At the rev-vdW-DF2 level, the conversion of adsorbed CCCHCCHO and adsorbed oxygen into adsorbed CCCHCCO and adsorbed OH on Cu(111) shows a C-H distance in the transition state (breaking bond) of 1.34 Å, a H-O distance in the transition state (forming bond) of 1.28 Å, a magnitude of the transition state's imaginary frequency (rigid slab) of 1344 cm-1, a net Bader charge on the adsorbate in the transition state of -1.68 e and a zero-point correction to the forward barrier of -0.18 eV.
According to LAK + Boltzmann transport with a constant mean free path, rocksalt lanthanum monoselenide (r2SCAN lattice parameters and atomic positions) (remark: the same calculation in r2SCAN missed its lab check; without dispersion, so weakly bound layers or chains may lie too far apart) has an apparent carrier density from the size of the mean Hall coefficient at 295 K of 2.26 ×10²² cm⁻³ and a Hall mobility at 295 K per nm of mean free path of 2.24 cm²/(V s).